Zr2CuGa3 (#69) by r²SCAN → occupation n_4d per Zr atom 3.2, Zr 4d-band center vs. EF (occupied states) -2.20 eV, occupation n_3d per Cu atom 9.7, Cu 3d-band center vs. EF (occupied states) -3.47 eV, occupation n_4s per Ga atom 1.0, Ga 4s-band center vs. EF (occupied states) -7.39 eV